Calculated properties

Crystal  System  Theory  Remark  E_t − E_V (+2/0, m-HfO₂) [eV]  E_t − E_V (0/-1, m-HfO₂) [eV]  E_t − E_V (-1/-2, m-HfO₂) [eV]
an O vacancy with 2 La in place of 2 Hf beside it near the interface of monoclinic HfO2(001) on amorphous SiO2  0.7 Å into the monoclinic HfO2 from interface 1  HISS  one site in one model; the same calculation in HSE06 missed its lab check  1.00  5.96  6.49